DFT results

With r2SCAN+rVV10, we obtain for an MFM capacitor at 0 V (ferroelectric: tetragonal P4mm PbTiO<sub>3</sub> (001), both electrodes: Pt (001)) (17 cation planes thick, ending in TiO2, fcc Pt strained to fit the film, abrupt single-domain model, with Zr in place of all the outermost cations at its top interface, polarized toward the top interface) (remark: not checked against measurements; a band edge is near the Fermi level in r2SCAN+rVV10, so carriers may spill into the film) an out-of-plane polarization ratio P<sub>mid</sub>-film/P<sub>bulk</sub> of 109 %.